Computed values

Within DFT (r2SCAN), KZn4TlSb4 (I4, No. 79) is found to have a ρ of 6.24 g/cm3, an E_hull (compound itself excluded from the hull) of 30 meV atom⁻¹, an atomization energy per atom of 2.08 eV/atom and a density of states at the Fermi energy of 0.49 per eV per atom.

FeGa2O4 (I4_1/amd, No. 141) was studied in r2SCAN+rVV10, where its total magnetic moment per atom equals 0.00 μ_B/atom.

Ac2CoAlO6 (Fm-3m, No. 225) was studied in DFT (r2SCAN), where its E_f equals -3.07 eV/atom.

IrOsSbTe3 (P2_1, No. 4) was studied in DFT (r2SCAN), where its bulk modulus equals 136 GPa.

Within r2SCAN+rVV10, CrBr2F2 (Cmmm, No. 65) is found to have a ρ of 4.25 g/cm3, an E_hull (compound itself excluded from the hull) of 115 meV atom⁻¹ and an atomization energy per atom of 3.54 eV/atom.

Ba2EuSbO6 (R-3, No. 148) was studied in DFT (r2SCAN), where its ρ equals 6.95 g/cm3, its E_hull (compound itself excluded from the hull) equals -109 meV atom⁻¹ and its atomization energy per atom equals 5.33 eV/atom. Experimentally, Ba2EuSbO6 (Fm-3m) has a density of 6.996 g/cm³.

Mn2CrI7 (R-3m, No. 166) was studied in r2SCAN+rVV10, where its ρ equals 4.82 g/cm3, its atomization energy per atom equals 2.65 eV/atom and its density of states at the Fermi energy equals 0.138 per eV per atom.

Within r2SCAN+rVV10, Ta2VO6 (P4_2/mnm, No. 136) is found to have a max. atomic moment of 2.04 μB.